low-density non-crystalline InGaZnO4 (mass density 5.24 g/cm³), H atom (neighbours Ga at 1.62 Å (which has 3 O), Zn at 1.81 Å (3 O); nearest O at 2.68 and 2.83 Å) at an O vacancy holding one H (charge 0; as H on metal; the missing O was bonded to 2 Ga and 1 Zn; nearest metals Zn at 1.8 Å, Ga at 2.0 Å, Ga at 2.8 Å, Ga at 3.7 Å and Ga at 4.0 Å) / LAK on r2SCAN geometries (remark: not checked against measurements; a learned potential made the glass; this form is never the stable one in HSE06) / ¹H a_iso 6.7 MHz / ¹H HFCC (smallest-magnitude principal component) 5.7 MHz / ¹H HFCC (intermediate-magnitude principal component) 5.9 MHz / ¹H A-tensor principal value (largest by absolute value) 8.5 MHz